DFT results

The band of the scissor of CH2 bonded to C and N (mixed with the antisymmetric deformation of CH3 bonded to C; 5 modes per cell) at the reacting site after the step O-H* + Hf(NEt2)4 → O-Hf(NEt2)3* + HNEt2 on SiO₂(101) (α-cristobalite, 4.9 single silanols/nm²) (lateral cell size 1.6 nm²) was studied in PBEsol (remark: not checked against measurements; the product may have lower forms; rough, from few k-points), where its infrared intensity per cell, sum of the two in-plane polarizations equals 37 km/mol.

The band of the C-H stretch of CH3 bonded to N (the higher in wavenumber of 2 such; 2 modes per cell) at the reacting site before the step NMe2* → MeN=CH2* + H* (earlier: NMe2 is adsorbed alone) on bare (0001)-oriented Ru (lateral cell size 1.0 nm²) was studied in PBEsol (remark: not checked against measurements), where its surface-normal component of the infrared intensity per cell equals 37 km/mol.